Within r2SCAN+rVV10, SrLaCu2Sb2 (P-3m1, trigonal) is found to have an imaginary part of the interband dielectric function at 0.5 eV of 8.3, an imaginary part of the interband dielectric function at 0.75 eV of 5.7, an imaginary part of the interband dielectric function at 1 eV of 5.6, an imaginary part of the interband dielectric function at 1.25 eV of 2.3, an imaginary part of the interband dielectric function at 1.5 eV of 8.3 and an imaginary part of the interband dielectric function at 2 eV of 16.

Within r2SCAN+rVV10, ScSnSe3 (Cmc21) is found to have an imaginary part of the interband dielectric function at 3 eV of 6.3 and an imaginary part of the interband dielectric function at 5 eV of 11.

Within DFT-r2SCAN, Hf4CrZn3 (P4/mmm) is found to have an imaginary part of the interband dielectric function at 0.5 eV of 37, an imaginary part of the interband dielectric function at 0.75 eV of 34, an imaginary part of the interband dielectric function at 1 eV of 25, an imaginary part of the interband dielectric function at 1.25 eV of 25, an imaginary part of the interband dielectric function at 1.5 eV of 23 and an imaginary part of the interband dielectric function at 2 eV of 24.

Within DFT-r2SCAN, PdPtCuSn (F-43m) is found to have an imaginary part of the interband dielectric function at 0.5 eV of 45, an imaginary part of the interband dielectric function at 0.75 eV of 11, an imaginary part of the interband dielectric function at 1 eV of 4.5, an imaginary part of the interband dielectric function at 1.25 eV of 2.5, an imaginary part of the interband dielectric function at 1.5 eV of 2.8 and an imaginary part of the interband dielectric function at 2 eV of 7.5.

Within DFT-r2SCAN, Sc3Mg2Pt3 (P63/mcm, hexagonal) is found to have an imaginary part of the interband dielectric function at 0.5 eV of 59, an imaginary part of the interband dielectric function at 0.75 eV of 60, an imaginary part of the interband dielectric function at 1 eV of 43, an imaginary part of the interband dielectric function at 1.25 eV of 37, an imaginary part of the interband dielectric function at 1.5 eV of 27 and an imaginary part of the interband dielectric function at 2 eV of 14.

Within DFT-r2SCAN, Sr3InTi2O9 (P-3m1, trigonal) is found to have an imaginary part of the interband dielectric function at 0.5 eV of 4.6, an imaginary part of the interband dielectric function at 0.75 eV of 2.1, an imaginary part of the interband dielectric function at 1 eV of 0.79, an imaginary part of the interband dielectric function at 1.25 eV of 0.20, an imaginary part of the interband dielectric function at 1.5 eV of 0.10 and an imaginary part of the interband dielectric function at 2 eV of 0.07.

Zr2Fe3Si (P63/mmc) was studied in DFT-r2SCAN, where its imaginary part of the interband dielectric function at 0.5 eV equals 50, its imaginary part of the interband dielectric function at 0.75 eV equals 45, its imaginary part of the interband dielectric function at 1 eV equals 42, its imaginary part of the interband dielectric function at 1.25 eV equals 39, its imaginary part of the interband dielectric function at 1.5 eV equals 37 and its imaginary part of the interband dielectric function at 2 eV equals 27.

Within DFT-r2SCAN, Y2ScHfAs4 (P2/m) is found to have an imaginary part of the interband dielectric function at 3 eV of 11 and an imaginary part of the interband dielectric function at 5 eV of 10.

Within DFT-r2SCAN, Ca2InN (Cmcm) is found to have an imaginary part of the interband dielectric function at 3 eV of 11 and an imaginary part of the interband dielectric function at 5 eV of 3.9.

Within DFT-r2SCAN, CaSc2Pd9 (R-3m, rhombohedral) is found to have an imaginary part of the interband dielectric function at 3 eV of 14 and an imaginary part of the interband dielectric function at 5 eV of 5.8.

Within DFT-r2SCAN, Y5Pt2Bi (I4/mcm) is found to have an imaginary part of the interband dielectric function at 3 eV of 11 and an imaginary part of the interband dielectric function at 5 eV of 8.5.

BaPd5Ge3 (Cmcm) was studied in DFT-r2SCAN, where its imaginary part of the interband dielectric function at 3 eV equals 9.8 and its imaginary part of the interband dielectric function at 5 eV equals 5.9.

Within DFT-r2SCAN, CaPd5B2 (Immm, orthorhombic) is found to have an imaginary part of the interband dielectric function at 0.5 eV of 22, an imaginary part of the interband dielectric function at 0.75 eV of 33, an imaginary part of the interband dielectric function at 1 eV of 34, an imaginary part of the interband dielectric function at 1.25 eV of 27, an imaginary part of the interband dielectric function at 1.5 eV of 30 and an imaginary part of the interband dielectric function at 2 eV of 25.

LaY2Ge4 (Immm, orthorhombic) was studied in DFT-r2SCAN, where its imaginary part of the interband dielectric function at 0.5 eV equals 44, its imaginary part of the interband dielectric function at 0.75 eV equals 41, its imaginary part of the interband dielectric function at 1 eV equals 34, its imaginary part of the interband dielectric function at 1.25 eV equals 30, its imaginary part of the interband dielectric function at 1.5 eV equals 21 and its imaginary part of the interband dielectric function at 2 eV equals 14.

Within DFT-r2SCAN, Zr6NiIr5 (Immm, orthorhombic) is found to have an imaginary part of the interband dielectric function at 3 eV of 14 and an imaginary part of the interband dielectric function at 5 eV of 13.

Within DFT-r2SCAN, WPd6Cu (P4/mmm, tetragonal) is found to have an imaginary part of the interband dielectric function at 3 eV of 19 and an imaginary part of the interband dielectric function at 5 eV of 6.4.

Within DFT-r2SCAN, PrMgSn (I4/mmm, tetragonal) is found to have an imaginary part of the interband dielectric function at 3 eV of 15 and an imaginary part of the interband dielectric function at 5 eV of 6.9.

Within DFT-r2SCAN, Ti6CO2 (Pnnm, orthorhombic) is found to have an imaginary part of the interband dielectric function at 3 eV of 14 and an imaginary part of the interband dielectric function at 5 eV of 7.1.

Within DFT-r2SCAN, YMnCoP2 (I-4m2, tetragonal) is found to have an imaginary part of the interband dielectric function at 3 eV of 9.7 and an imaginary part of the interband dielectric function at 5 eV of 11.

Ba4Mg3Zn (P4/mmm) was studied in DFT-r2SCAN, where its imaginary part of the interband dielectric function at 0.5 eV equals 42, its imaginary part of the interband dielectric function at 0.75 eV equals 34, its imaginary part of the interband dielectric function at 1 eV equals 21, its imaginary part of the interband dielectric function at 1.25 eV equals 11, its imaginary part of the interband dielectric function at 1.5 eV equals 9.3 and its imaginary part of the interband dielectric function at 2 eV equals 13.

Ti2PtAs2 (P63/mmc, hexagonal) was studied in DFT-r2SCAN, where its imaginary part of the interband dielectric function at 0.5 eV equals 71, its imaginary part of the interband dielectric function at 0.75 eV equals 50, its imaginary part of the interband dielectric function at 1 eV equals 37, its imaginary part of the interband dielectric function at 1.25 eV equals 29, its imaginary part of the interband dielectric function at 1.5 eV equals 22 and its imaginary part of the interband dielectric function at 2 eV equals 19.

Sc4As2SeS (P2/m) was studied in DFT-r2SCAN, where its imaginary part of the interband dielectric function at 3 eV equals 7.7 and its imaginary part of the interband dielectric function at 5 eV equals 8.5.

Within DFT-r2SCAN, TaRh2 (Pnma, orthorhombic) is found to have an imaginary part of the interband dielectric function at 3 eV of 24 and an imaginary part of the interband dielectric function at 5 eV of 16.

Within DFT-r2SCAN, Mn4Ir7Ge6 (Im-3m, cubic) is found to have an imaginary part of the interband dielectric function at 0.5 eV of 25, an imaginary part of the interband dielectric function at 0.75 eV of 21, an imaginary part of the interband dielectric function at 1 eV of 21, an imaginary part of the interband dielectric function at 1.25 eV of 21, an imaginary part of the interband dielectric function at 1.5 eV of 15 and an imaginary part of the interband dielectric function at 2 eV of 17.

La8Ag2Au (C2/m, monoclinic) was studied in DFT-r2SCAN, where its imaginary part of the interband dielectric function at 0.5 eV equals 90, its imaginary part of the interband dielectric function at 0.75 eV equals 66, its imaginary part of the interband dielectric function at 1 eV equals 49, its imaginary part of the interband dielectric function at 1.25 eV equals 39, its imaginary part of the interband dielectric function at 1.5 eV equals 32 and its imaginary part of the interband dielectric function at 2 eV equals 20.

SrIr2GaGe (P4/nmm, tetragonal) was studied in DFT-r2SCAN, where its imaginary part of the interband dielectric function at 3 eV equals 12 and its imaginary part of the interband dielectric function at 5 eV equals 5.3.

V2Au3 (P4/nmm, tetragonal) was studied in DFT-r2SCAN, where its imaginary part of the interband dielectric function at 0.5 eV equals 35, its imaginary part of the interband dielectric function at 0.75 eV equals 28, its imaginary part of the interband dielectric function at 1 eV equals 29, its imaginary part of the interband dielectric function at 1.25 eV equals 29, its imaginary part of the interband dielectric function at 1.5 eV equals 22 and its imaginary part of the interband dielectric function at 2 eV equals 19.

Within DFT-r2SCAN, Mg5NiAu4 (P4/mmm, tetragonal) is found to have an imaginary part of the interband dielectric function at 0.5 eV of 67, an imaginary part of the interband dielectric function at 0.75 eV of 43, an imaginary part of the interband dielectric function at 1 eV of 31, an imaginary part of the interband dielectric function at 1.25 eV of 26, an imaginary part of the interband dielectric function at 1.5 eV of 27 and an imaginary part of the interband dielectric function at 2 eV of 15.

Within DFT-r2SCAN, Y2ScAgC (P4/mmm, tetragonal) is found to have an imaginary part of the interband dielectric function at 0.5 eV of 31, an imaginary part of the interband dielectric function at 0.75 eV of 16, an imaginary part of the interband dielectric function at 1 eV of 14, an imaginary part of the interband dielectric function at 1.25 eV of 15, an imaginary part of the interband dielectric function at 1.5 eV of 15 and an imaginary part of the interband dielectric function at 2 eV of 10.

TiMoGaC (P63mc) was studied in DFT-r2SCAN, where its imaginary part of the interband dielectric function at 3 eV equals 20 and its imaginary part of the interband dielectric function at 5 eV equals 15.

Within r2SCAN+rVV10, Ba2NiBiN (P4/mmm, tetragonal) is found to have an imaginary part of the interband dielectric function at 0.5 eV of 2.8, an imaginary part of the interband dielectric function at 0.75 eV of 2.4, an imaginary part of the interband dielectric function at 1 eV of 3.2, an imaginary part of the interband dielectric function at 1.25 eV of 4.5, an imaginary part of the interband dielectric function at 1.5 eV of 4.3 and an imaginary part of the interband dielectric function at 2 eV of 5.4.

Within DFT-r2SCAN, Y2Pt8P (Amm2, orthorhombic) is found to have an imaginary part of the interband dielectric function at 0.5 eV of 73, an imaginary part of the interband dielectric function at 0.75 eV of 48, an imaginary part of the interband dielectric function at 1 eV of 47, an imaginary part of the interband dielectric function at 1.25 eV of 43, an imaginary part of the interband dielectric function at 1.5 eV of 35 and an imaginary part of the interband dielectric function at 2 eV of 23.